Simulation summary

Compound  Space group  System  Theory  Remark  Result
Co₇MgO₈  P3m1  [0001] axis strained uniaxially by +0.75%  MACE-MPA-0 (machine-learned potential)  not the ground state  E(ε) − E(0) 0.297 meV per atom; uniaxial stress σ (positive in tension) 1.021 GPa
Al₄CoNiPt₂  I4mm  biaxial ε∥ = -2%, (001) plane  PET-OMat-S (machine-learned potential)  -  E(ε) − E(0) 2.765 meV per atom; mean in-plane stress (negative in compression) -1.934 GPa